V6MoRh (Cmmm) by r2SCAN => principal component of the electric field gradient at the molybdenum site 7.64 ×10²¹ V/m², EFG asymmetry parameter η at the Mo site 0.30, modulus of the molybdenum nuclear quadrupole coupling e²Qq/h 4.06 MHz, highest Mo NQR frequency 1.20 MHz, principal component of the electric field gradient at the rhodium site -1.54 ×10²¹ V/m², EFG asymmetry parameter η at the Rh site 0.24
C<sub>16</sub>H<sub>28</sub>Co<sub>2</sub>N<sub>2</sub>O<sub>22</sub>P<sub>4</sub> (P-1) by r2SCAN+rVV10 => per-atom electron population of the occupied C(2p) states 2.5, carbon 2p band centre (filled states only, valence band top at zero) -6.47 eV, per-atom electron population of the occupied P(3p) states 1.3, phosphorus 3p band centre (filled states only, valence band top at zero) -7.06 eV, per-atom electron population of the occupied O(2p) states 4.9, oxygen 2p band centre (filled states only, valence band top at zero) -5.09 eV
YCu<sub>3</sub>Si<sub>2</sub> (C2/m) by r2SCAN => elastic stiffness constant C<sub>44</sub> 64.3 GPa, elastic stiffness constant C<sub>55</sub> 83.4 GPa, elastic stiffness constant C<sub>66</sub> 69.0 GPa, elastic stiffness constant C<sub>15</sub> -31.5 GPa, elastic stiffness constant C<sub>25</sub> 4.0 GPa, elastic stiffness constant C<sub>35</sub> 8.0 GPa
GeSb<sub>4</sub>Se<sub>7</sub> (P-3m1) by r2SCAN+rVV10 => electron DOS effective mass 0.17 m0, 300 K effective density of conduction-band states N<sub>C</sub> 1.8e+18 per cm³, CB1–CB2 separation 0.11 eV, effective mass (holes) 0.24 m0, m*<sub>DOS</sub>,h 0.21 m0, effective density of states for holes at T = 300 K 2.5e+18 per cm³